{"compound": "Zr2O9As2", "space_group": "C2/m, #12", "system": "free holes", "method": "HSE06 + spin-orbit coupling", "thermoelectric power (TEP) at 900 K with doping of 1e+18 per cubic centimetre [μV/K]": 812, "thermoelectric power (TEP) at 900 K with doping of 1e+19 per cubic centimetre [μV/K]": 614, "thermoelectric power (TEP) at 900 K with doping of 1e+20 per cubic centimetre [μV/K]": 416, "thermoelectric power (TEP) at 900 K with doping of 1e+21 per cubic centimetre [μV/K]": 219}
{"compound": "SnGeO3", "space_group": "P21/c, #14", "system": "n-type carriers", "method": "r2SCAN + spin-orbit coupling", "thermoelectric power (TEP) at 900 K with doping of 1e+18 per cubic centimetre [μV/K]": -580, "thermoelectric power (TEP) at 900 K with doping of 1e+19 per cubic centimetre [μV/K]": -382, "thermoelectric power (TEP) at 900 K with doping of 1e+20 per cubic centimetre [μV/K]": -196, "thermoelectric power (TEP) at 900 K with doping of 1e+21 per cubic centimetre [μV/K]": -72}
{"compound": "SnGaInO5", "space_group": "P2/m, #10", "system": "free holes", "method": "r2SCAN + spin-orbit coupling", "remark": "The holes are so heavy that they may hop rather than move in bands, which the calculation assumes", "thermoelectric power (TEP) at 900 K with doping of 1e+18 per cubic centimetre [μV/K]": 873, "thermoelectric power (TEP) at 900 K with doping of 1e+19 per cubic centimetre [μV/K]": 675, "thermoelectric power (TEP) at 900 K with doping of 1e+20 per cubic centimetre [μV/K]": 476, "thermoelectric power (TEP) at 900 K with doping of 1e+21 per cubic centimetre [μV/K]": 278}
{"compound": "Y2Ru3Ge5", "space_group": "Ibam", "system": "electrons", "method": "r2SCAN + spin-orbit coupling", "remark": "The undoped crystal's own electrons and holes change the coefficient by 10 μV/K or more up to 10²¹ per cm³ at 300 K, up to 10²¹ at 600 K and up to 10²¹ at 900 K, and the second set's often at heavier doping and lower temperature too. Those values, of which some even have their sign reversed, hang on the overlap, and on giving electrons and holes the same relaxation time. HSE06 gives these bands no gap", "thermoelectric power (TEP) at 900 K with doping of 1e+18 per cubic centimetre [μV/K]": 10, "thermoelectric power (TEP) at 900 K with doping of 1e+19 per cubic centimetre [μV/K]": 9, "thermoelectric power (TEP) at 900 K with doping of 1e+20 per cubic centimetre [μV/K]": 8, "thermoelectric power (TEP) at 900 K with doping of 1e+21 per cubic centimetre [μV/K]": -5}
{"compound": "defect chalcopyrite Ga2ZnS4", "system": "free holes", "method": "r2SCAN + spin-orbit coupling", "thermoelectric power (TEP) at 900 K with doping of 1e+18 per cubic centimetre [μV/K]": 794, "thermoelectric power (TEP) at 900 K with doping of 1e+19 per cubic centimetre [μV/K]": 595, "thermoelectric power (TEP) at 900 K with doping of 1e+20 per cubic centimetre [μV/K]": 398, "thermoelectric power (TEP) at 900 K with doping of 1e+21 per cubic centimetre [μV/K]": 206}
{"compound": "MgMoN2", "space_group": "P63/mmc", "system": "electrons", "method": "r2SCAN + spin-orbit coupling", "remark": "The undoped crystal's own electrons and holes change the coefficient by 10 μV/K or more up to 10¹⁹ per cm³ at 900 K, and the second set's often at heavier doping and lower temperature too. Those values hang on the gap, and on giving electrons and holes the same relaxation time. r2SCAN usually makes a gap too narrow. HSE06 gives these bands a gap of 1.24 eV", "thermoelectric power (TEP) at 900 K with doping of 1e+18 per cubic centimetre [μV/K]": -302, "thermoelectric power (TEP) at 900 K with doping of 1e+19 per cubic centimetre [μV/K]": -509, "thermoelectric power (TEP) at 900 K with doping of 1e+20 per cubic centimetre [μV/K]": -322, "thermoelectric power (TEP) at 900 K with doping of 1e+21 per cubic centimetre [μV/K]": -139}
{"compound": "Sn3Bi2Se6", "space_group": "R-3m, #166", "system": "free holes", "method": "r2SCAN + spin-orbit coupling", "remark": "The undoped crystal's own electrons and holes change the coefficient by 10 μV/K or more up to 10¹⁹ per cm³ at 300 K, up to 10²⁰ at 600 K and up to 10²⁰ at 900 K, and the second set's often at heavier doping and lower temperature too. Those values hang on the overlap, and on giving electrons and holes the same relaxation time. r2SCAN can close a real gap. HSE06 gives these bands a gap of 0.06 eV", "thermoelectric power (TEP) at 900 K with doping of 1e+18 per cubic centimetre [μV/K]": 85, "thermoelectric power (TEP) at 900 K with doping of 1e+19 per cubic centimetre [μV/K]": 90, "thermoelectric power (TEP) at 900 K with doping of 1e+20 per cubic centimetre [μV/K]": 125, "thermoelectric power (TEP) at 900 K with doping of 1e+21 per cubic centimetre [μV/K]": 90}
{"compound": "W2Ba3O9", "space_group": "R-3m, #166", "system": "free holes", "method": "HSE06 + spin-orbit coupling", "thermoelectric power (TEP) at 900 K with doping of 1e+18 per cubic centimetre [μV/K]": 866, "thermoelectric power (TEP) at 900 K with doping of 1e+19 per cubic centimetre [μV/K]": 668, "thermoelectric power (TEP) at 900 K with doping of 1e+20 per cubic centimetre [μV/K]": 469, "thermoelectric power (TEP) at 900 K with doping of 1e+21 per cubic centimetre [μV/K]": 271}
{"compound": "TlScSe2", "space_group": "R-3m", "system": "holes", "method": "HSE06 + spin-orbit coupling", "thermoelectric power (TEP) at 900 K with doping of 1e+18 per cubic centimetre [μV/K]": 438, "thermoelectric power (TEP) at 900 K with doping of 1e+19 per cubic centimetre [μV/K]": 283, "thermoelectric power (TEP) at 900 K with doping of 1e+20 per cubic centimetre [μV/K]": 117}
{"compound": "VOF3", "space_group": "P21/c, #14", "system": "n-type carriers", "method": "r2SCAN + spin-orbit coupling", "remark": "The electrons are so heavy that they may hop rather than move in bands, which the calculation assumes", "thermoelectric power (TEP) at 900 K with doping of 1e+18 per cubic centimetre [μV/K]": -849, "thermoelectric power (TEP) at 900 K with doping of 1e+19 per cubic centimetre [μV/K]": -651, "thermoelectric power (TEP) at 900 K with doping of 1e+20 per cubic centimetre [μV/K]": -452, "thermoelectric power (TEP) at 900 K with doping of 1e+21 per cubic centimetre [μV/K]": -251}
{"compound": "Li2Nb4O11", "space_group": "C2/m", "system": "holes", "method": "r2SCAN + spin-orbit coupling", "remark": "The holes are so heavy that they may hop rather than move in bands, which the calculation assumes", "thermoelectric power (TEP) at 900 K with doping of 1e+18 per cubic centimetre [μV/K]": 833, "thermoelectric power (TEP) at 900 K with doping of 1e+19 per cubic centimetre [μV/K]": 635, "thermoelectric power (TEP) at 900 K with doping of 1e+20 per cubic centimetre [μV/K]": 436, "thermoelectric power (TEP) at 900 K with doping of 1e+21 per cubic centimetre [μV/K]": 237}
{"compound": "CsCl-type SrS", "system": "n-type carriers", "method": "HSE06 + spin-orbit coupling", "thermoelectric power (TEP) at 900 K with doping of 1e+18 per cubic centimetre [μV/K]": -656, "thermoelectric power (TEP) at 900 K with doping of 1e+19 per cubic centimetre [μV/K]": -459, "thermoelectric power (TEP) at 900 K with doping of 1e+20 per cubic centimetre [μV/K]": -269, "thermoelectric power (TEP) at 900 K with doping of 1e+21 per cubic centimetre [μV/K]": -112}
{"compound": "TaYO4", "space_group": "P21/c, #14", "system": "n-type carriers", "method": "r2SCAN + spin-orbit coupling", "thermoelectric power (TEP) at 900 K with doping of 1e+18 per cubic centimetre [μV/K]": -802, "thermoelectric power (TEP) at 900 K with doping of 1e+19 per cubic centimetre [μV/K]": -604, "thermoelectric power (TEP) at 900 K with doping of 1e+20 per cubic centimetre [μV/K]": -405, "thermoelectric power (TEP) at 900 K with doping of 1e+21 per cubic centimetre [μV/K]": -208}
{"compound": "GaScZn3BaO7", "space_group": "P63mc, #186", "system": "n-type carriers", "method": "HSE06 + spin-orbit coupling", "thermoelectric power (TEP) at 900 K with doping of 1e+18 per cubic centimetre [μV/K]": -503, "thermoelectric power (TEP) at 900 K with doping of 1e+19 per cubic centimetre [μV/K]": -308, "thermoelectric power (TEP) at 900 K with doping of 1e+20 per cubic centimetre [μV/K]": -134}
{"compound": "CuScTe2", "space_group": "C2/m", "system": "holes", "method": "r2SCAN + spin-orbit coupling", "remark": "The undoped crystal's own electrons and holes change the coefficient by 10 μV/K or more up to 10¹⁸ per cm³ at 300 K, up to 10¹⁹ at 600 K and up to 10²⁰ at 900 K, and the second set's often at heavier doping and lower temperature too. Those values hang on the gap, and on giving electrons and holes the same relaxation time. r2SCAN usually makes a gap too narrow. HSE06 gives these bands a gap of 0.48 eV", "thermoelectric power (TEP) at 900 K with doping of 1e+18 per cubic centimetre [μV/K]": 51, "thermoelectric power (TEP) at 900 K with doping of 1e+19 per cubic centimetre [μV/K]": 68, "thermoelectric power (TEP) at 900 K with doping of 1e+20 per cubic centimetre [μV/K]": 138}
{"compound": "MoO2F2", "space_group": "Cmcm", "system": "holes", "method": "HSE06 + spin-orbit coupling", "thermoelectric power (TEP) at 900 K with doping of 1e+18 per cubic centimetre [μV/K]": 755, "thermoelectric power (TEP) at 900 K with doping of 1e+19 per cubic centimetre [μV/K]": 557, "thermoelectric power (TEP) at 900 K with doping of 1e+20 per cubic centimetre [μV/K]": 358, "thermoelectric power (TEP) at 900 K with doping of 1e+21 per cubic centimetre [μV/K]": 162}
{"compound": "LiB2N2H11", "space_group": "P21/c, #14", "system": "free holes", "method": "HSE06 + spin-orbit coupling", "thermoelectric power (TEP) at 900 K with doping of 1e+18 per cubic centimetre [μV/K]": 829, "thermoelectric power (TEP) at 900 K with doping of 1e+19 per cubic centimetre [μV/K]": 631, "thermoelectric power (TEP) at 900 K with doping of 1e+20 per cubic centimetre [μV/K]": 432, "thermoelectric power (TEP) at 900 K with doping of 1e+21 per cubic centimetre [μV/K]": 232}
{"compound": "Mg2Ba3Sb4", "space_group": "C2/m, #12", "system": "n-type carriers", "method": "HSE06 + spin-orbit coupling", "thermoelectric power (TEP) at 900 K with doping of 1e+18 per cubic centimetre [μV/K]": -25, "thermoelectric power (TEP) at 900 K with doping of 1e+19 per cubic centimetre [μV/K]": -30, "thermoelectric power (TEP) at 900 K with doping of 1e+20 per cubic centimetre [μV/K]": -72}
{"compound": "Zn2SrAs2", "space_group": "P-3m1, #164", "system": "free holes", "method": "HSE06 + spin-orbit coupling", "thermoelectric power (TEP) at 900 K with doping of 1e+18 per cubic centimetre [μV/K]": 552, "thermoelectric power (TEP) at 900 K with doping of 1e+19 per cubic centimetre [μV/K]": 369, "thermoelectric power (TEP) at 900 K with doping of 1e+20 per cubic centimetre [μV/K]": 193, "thermoelectric power (TEP) at 900 K with doping of 1e+21 per cubic centimetre [μV/K]": 80}
{"compound": "AgBF4", "space_group": "Pnma", "system": "holes", "method": "r2SCAN + spin-orbit coupling", "remark": "The holes are so heavy that they may hop rather than move in bands, which the calculation assumes", "thermoelectric power (TEP) at 900 K with doping of 1e+18 per cubic centimetre [μV/K]": 910, "thermoelectric power (TEP) at 900 K with doping of 1e+19 per cubic centimetre [μV/K]": 712, "thermoelectric power (TEP) at 900 K with doping of 1e+20 per cubic centimetre [μV/K]": 513, "thermoelectric power (TEP) at 900 K with doping of 1e+21 per cubic centimetre [μV/K]": 314}
{"compound": "HgCdTeSe", "space_group": "R3m", "system": "electrons", "method": "HSE06 + spin-orbit coupling", "thermoelectric power (TEP) at 900 K with doping of 1e+18 per cubic centimetre [μV/K]": -89, "thermoelectric power (TEP) at 900 K with doping of 1e+19 per cubic centimetre [μV/K]": -115}
{"compound": "ZnMg2SeS2", "space_group": "Cmc21, #36", "system": "free holes", "method": "r2SCAN + spin-orbit coupling", "thermoelectric power (TEP) at 900 K with doping of 1e+18 per cubic centimetre [μV/K]": 768, "thermoelectric power (TEP) at 900 K with doping of 1e+19 per cubic centimetre [μV/K]": 569, "thermoelectric power (TEP) at 900 K with doping of 1e+20 per cubic centimetre [μV/K]": 373, "thermoelectric power (TEP) at 900 K with doping of 1e+21 per cubic centimetre [μV/K]": 190}
{"compound": "AgIrS2", "space_group": "P21/m", "system": "electrons", "method": "r2SCAN + spin-orbit coupling", "remark": "The undoped crystal's own electrons and holes change the coefficient by 10 μV/K or more up to 10¹⁸ per cm³ at 900 K, and the second set's often at heavier doping and lower temperature too. Those values hang on the gap, and on giving electrons and holes the same relaxation time. r2SCAN usually makes a gap too narrow. HSE06 gives these bands a gap of 1.82 eV", "thermoelectric power (TEP) at 900 K with doping of 1e+18 per cubic centimetre [μV/K]": -587, "thermoelectric power (TEP) at 900 K with doping of 1e+19 per cubic centimetre [μV/K]": -478, "thermoelectric power (TEP) at 900 K with doping of 1e+20 per cubic centimetre [μV/K]": -284, "thermoelectric power (TEP) at 900 K with doping of 1e+21 per cubic centimetre [μV/K]": -121}
{"compound": "TiSc2Ag2S6", "space_group": "P-31m, #162", "system": "free holes", "method": "r2SCAN + spin-orbit coupling", "remark": "The undoped crystal's own electrons and holes change the coefficient by 10 μV/K or more up to 10¹⁸ per cm³ at 600 K and up to 10¹⁹ at 900 K, and the second set's often at heavier doping and lower temperature too. Those values hang on the gap, and on giving electrons and holes the same relaxation time. r2SCAN usually makes a gap too narrow. HSE06 gives these bands a gap of 1.23 eV", "thermoelectric power (TEP) at 900 K with doping of 1e+18 per cubic centimetre [μV/K]": 280, "thermoelectric power (TEP) at 900 K with doping of 1e+19 per cubic centimetre [μV/K]": 439, "thermoelectric power (TEP) at 900 K with doping of 1e+20 per cubic centimetre [μV/K]": 325, "thermoelectric power (TEP) at 900 K with doping of 1e+21 per cubic centimetre [μV/K]": 140}
{"compound": "ScYO3", "space_group": "Ibca, #73", "system": "n-type carriers", "method": "HSE06 + spin-orbit coupling", "thermoelectric power (TEP) at 900 K with doping of 1e+18 per cubic centimetre [μV/K]": -609, "thermoelectric power (TEP) at 900 K with doping of 1e+19 per cubic centimetre [μV/K]": -412, "thermoelectric power (TEP) at 900 K with doping of 1e+20 per cubic centimetre [μV/K]": -224, "thermoelectric power (TEP) at 900 K with doping of 1e+21 per cubic centimetre [μV/K]": -84}
{"compound": "LiBF4", "space_group": "P3121, #152", "system": "free holes", "method": "r2SCAN + spin-orbit coupling", "remark": "The holes are so heavy that they may hop rather than move in bands, which the calculation assumes", "thermoelectric power (TEP) at 900 K with doping of 1e+18 per cubic centimetre [μV/K]": 971, "thermoelectric power (TEP) at 900 K with doping of 1e+19 per cubic centimetre [μV/K]": 773, "thermoelectric power (TEP) at 900 K with doping of 1e+20 per cubic centimetre [μV/K]": 574, "thermoelectric power (TEP) at 900 K with doping of 1e+21 per cubic centimetre [μV/K]": 376}
{"compound": "RhAsSe", "space_group": "P213, #198", "system": "free holes", "method": "r2SCAN + spin-orbit coupling", "remark": "The undoped crystal's own electrons and holes change the coefficient by 10 μV/K or more up to 10¹⁸ per cm³ at 900 K, and the second set's often at heavier doping and lower temperature too. Those values hang on the gap, and on giving electrons and holes the same relaxation time. r2SCAN usually makes a gap too narrow. HSE06 gives these bands a gap of 1.47 eV", "thermoelectric power (TEP) at 900 K with doping of 1e+18 per cubic centimetre [μV/K]": 533, "thermoelectric power (TEP) at 900 K with doping of 1e+19 per cubic centimetre [μV/K]": 534, "thermoelectric power (TEP) at 900 K with doping of 1e+20 per cubic centimetre [μV/K]": 341, "thermoelectric power (TEP) at 900 K with doping of 1e+21 per cubic centimetre [μV/K]": 157}
{"compound": "ilmenite-type VCuO3", "space_group": "R-3, #148", "system": "n-type carriers", "method": "HSE06 + spin-orbit coupling", "thermoelectric power (TEP) at 900 K with doping of 1e+18 per cubic centimetre [μV/K]": -699, "thermoelectric power (TEP) at 900 K with doping of 1e+19 per cubic centimetre [μV/K]": -663, "thermoelectric power (TEP) at 900 K with doping of 1e+20 per cubic centimetre [μV/K]": -467, "thermoelectric power (TEP) at 900 K with doping of 1e+21 per cubic centimetre [μV/K]": -270}
{"compound": "BiLa3O7", "space_group": "Cmcm, #63", "system": "free holes", "method": "HSE06 + spin-orbit coupling", "thermoelectric power (TEP) at 900 K with doping of 1e+18 per cubic centimetre [μV/K]": 774, "thermoelectric power (TEP) at 900 K with doping of 1e+19 per cubic centimetre [μV/K]": 576, "thermoelectric power (TEP) at 900 K with doping of 1e+20 per cubic centimetre [μV/K]": 378, "thermoelectric power (TEP) at 900 K with doping of 1e+21 per cubic centimetre [μV/K]": 185}
{"compound": "AuAgS", "space_group": "P21/m, #11", "system": "n-type carriers", "method": "r2SCAN + spin-orbit coupling", "remark": "The undoped crystal's own electrons and holes change the coefficient by 10 μV/K or more up to 10¹⁸ per cm³ at 600 K and up to 10¹⁹ at 900 K, and the second set's often at heavier doping and lower temperature too. Those values hang on the gap, and on giving electrons and holes the same relaxation time. r2SCAN usually makes a gap too narrow. HSE06 gives these bands a gap of 0.75 eV", "thermoelectric power (TEP) at 900 K with doping of 1e+18 per cubic centimetre [μV/K]": -136, "thermoelectric power (TEP) at 900 K with doping of 1e+19 per cubic centimetre [μV/K]": -214, "thermoelectric power (TEP) at 900 K with doping of 1e+20 per cubic centimetre [μV/K]": -98}
{"compound": "K2S3", "space_group": "Cmc21, #36", "system": "n-type carriers", "method": "HSE06 + spin-orbit coupling", "thermoelectric power (TEP) at 900 K with doping of 1e+18 per cubic centimetre [μV/K]": -635, "thermoelectric power (TEP) at 900 K with doping of 1e+19 per cubic centimetre [μV/K]": -437, "thermoelectric power (TEP) at 900 K with doping of 1e+20 per cubic centimetre [μV/K]": -244, "thermoelectric power (TEP) at 900 K with doping of 1e+21 per cubic centimetre [μV/K]": -78}
{"compound": "AgLaBaSeS2", "space_group": "Cmcm, #63", "system": "n-type carriers", "method": "r2SCAN + spin-orbit coupling", "thermoelectric power (TEP) at 900 K with doping of 1e+18 per cubic centimetre [μV/K]": -634, "thermoelectric power (TEP) at 900 K with doping of 1e+19 per cubic centimetre [μV/K]": -436, "thermoelectric power (TEP) at 900 K with doping of 1e+20 per cubic centimetre [μV/K]": -242, "thermoelectric power (TEP) at 900 K with doping of 1e+21 per cubic centimetre [μV/K]": -79}